DFT results

Q: What does HSE06 give for H_i in c-boron nitride (charge 0, spin 1/2, about C3v symmetry, nucleus: B with 1 H at 1.31 Å and 3 N at 1.51 Å, with the most spin) (remark: in a test radical the isotropic part was over 25% off the all-electron value)?
A: The principal ¹¹B hyperfine value (smallest in size) is 14.4 MHz, the principal ¹¹B hyperfine value (middle in size) is 14.4 MHz, the principal ¹¹B hyperfine value (largest in size) is 158 MHz and the core-polarization part of the isotropic ¹¹B hyperfine coupling is -72.0 MHz.